DFT results

BaSrZrSnO6 in Pmm2, 2 + 2 superlattice; PBE; cell volume per atom: 14.6 Å³/atom
PtSSe, sheet, two layers, parallel, Se over Se; LDA (VWN); theoretical E_gap: 0.31 eV
hafnium tin oxide HfSnO4 in P21/c; r2SCAN; cell parameter a: 5.777 Å; lattice constant b: 4.790 Å; unit-cell parameter c: 5.762 Å; ρ: 8.128 g/cm^3; mean NN distance: 2.064 Å; interaxial angle β in the conventional cell: 112.2 deg
FeCo2 intermetallic in P-6m2; PBE; cell parameter a: 2.494 Å; unit-cell parameter c: 12.40 Å; ρ: 8.633 g/cm^3; mean NN distance: 2.481 Å; mean Co–neighbor distance (12 nearest neighbors): 2.501 Å
Zn4P2IBr in P3m1, 2 + 2 superlattice; LDA; cell volume per atom: 22.7 Å³/atom
lithium indium antimonide Li2InSb in P4/mmm; PET-OMAD-S (machine-learned potential); formation energy from the elements: -0.36 eV per atom
AgPb intermetallic in P4/nmm, 2 + 2 superlattice; PBEsol; electronic DOS in a window of about ±0.4 eV centered on the Fermi energy: 0.440 states/eV per atom; Hill shear modulus: 13.46 GPa; Young's modulus (Voigt–Reuss–Hill average): 37.53 GPa; Drude plasma energy ħω_p averaged over directions: 7.144 eV; ωp (basal plane): 7.412 eV; ħω_p,c: 6.576 eV
TiCrCoNiSb2 in R3m, 1 + 1 superlattice; PBEsol; theoretical E_gap: 0.00 eV
tantalum niobium nitride TaNbN2 in Pmm2, 4 + 4 superlattice; PBE; cell volume per atom: 10.9 Å³/atom
ferroelectric LiNbO3 in R3c; GW (G₀W₀@PBE); theoretical E_gap: 5.04 eV [measured: band gap = 4.19 eV (ultraviolet reflectivity)]
PbSnSSe in R3m; r2SCAN; formation energy from the elements: -0.55 eV per atom
CoZnOTe in P3m1; PBEsol; net spin moment: 0.60 Bohr magnetons per atom